DFT results

r²SCAN gives Rh3 Si5 (No. 14) a crystal density of 6.41 g/cm³, a formation energy ΔEcp relative to the most competing phases of 30 meV atom⁻¹ and a cohesion energy of 5.57 eV/atom.